bixbyite In2O3, complex formed by Mg incorporated on the In sublattice and Zn incorporated on the In sublattice (Mg_In–Zn_In), charge 0, on the In site with 6 O at 2.13 to 2.23 Å, atom: Zn with 5 O at 1.99 to 2.20 Å, part of the defect by r2SCAN meta-GGA => ground-state Bader charge of Zn 1.33 e
hydroxylated wurtzite ZnO(0001) (5.6 bridging OH/nm²), surface Zn atom (bonded to 3 O, and to O of the adsorbate; 1.2 Å below the adsorbate-free surface's top heavy atom) beside reacted H2O2 (split into HO2 (on Zn) and H (on O)), adsorbed at a surface density of 0.92 × 10¹⁴ per cm² by r²SCAN on r²SCAN+rVV10 geometries (remark: the slab has an unscreened polarization field; other products may be lower) => Bader charge on Zn in the ground state 1.28 e, q_Bader(Zn) with the core hole (hole charge included) 1.86 e
interstitial Zn in amorphous Ga2O3, q = +2, average of the lowest-energy sites of the cells by r2SCAN meta-GGA (remark: a learned potential made the glass) => net atomic charge of Zn from Bader analysis 1.33 e, net spin magnetization 0.0 Bohr magnetons
Ni3Si (space group Pm-3m), Zn migration by the interstitial mechanism by r2SCAN meta-GGA => net atomic charge of Zn from Bader analysis, lowest-energy state 0.38 e, μ(Zn) in the lowest-energy state 0.01 Bohr magnetons, ground-state relaxation volume 21.7 Å^3, d_min(Zn-Ni) in the lowest-energy configuration 2.47 Å, d_min(Zn-Si) in the lowest-energy configuration 2.63 Å